crystal & space group & case & measured & theory & remark & work function φ [eV] \\
\hline
trigonal Ag$_2$F(10-10) surface & P-3m1 & 12.5-Å-thick slab & - & DFT-LDA & - & 5.35 \\
ZrTi2 & P6/mmm & (10-10) surface, 8.1 Å film & - & GGA-PBE & - & 3.53 \\
ZrC & - & (001) film, about 9 Å thick, with Ti for the outermost Zr & - & RPBE & - & 4.35 \\
tetragonal ZrTi$_3$VN$_5$(110) surface & I4mm & 4.3-Å-thick slab & - & r²SCAN & doubtful & 2.60 \\
anti-NiAs-type NbN(10-10) surface & - & 10.3-Å-thick slab & NbN (phase not stated): work function 3.92 eV & GGA-PBEsol & - & 3.76 \\
rhombohedral Li$_2$Zn(11-20) surface & R3m & 10.0-Å-thick slab & - & PBE+D4 & - & 2.80 \\
orthorhombic TiIrO$_4$(010) surface & Cmmm & 9.8-Å-thick slab & - & PW91 & - & 6.06 \\
orthorhombic ordered NiGe$_{0.5}$Si$_{0.5}$(010) surface & Pmn2$_1$ & 15.7-Å-thick slab & - & GGA-PBEsol & - & 4.68 \\
Zr$_2$CSn MAX phase(11-20) surface & P6$_3$/mmc & 6.7-Å-thick slab & - & GGA-PBE & - & 3.24 \\
LiAg & - & (110) thin film, roughly 11 Å in thickness, outermost Li sites occupied by Zn & - & GGA-PBEsol & - & 4.37 \\
TiSi & Cmmm & (100) surface, 7.3 Å film & - & r²SCAN & - & 3.92 \\
C40 TaGe$_2$(0001) surface & - & 6.7-Å-thick slab & - & GGA-PBEsol & - & 4.39 \\
tetragonal LaGeSi(100) surface & I-4m2 & 8.6-Å-thick slab & - & GGA-PBE & - & 3.14 \\
hcp Pd(10-10) surface & P6$_3$/mmc & 14.1-Å-thick slab & Pd (Fm-3m): work function 5.1 eV & PW91 & - & 5.27 \\
L12 Fe$_3$Ga(111) surface & - & 4.2-Å-thick slab & - & GGA-PBEsol & - & 4.93 \\
VNiSi & F-43m & (110) surface, 9.6 Å film & - & GGA-PBE & - & 4.71 \\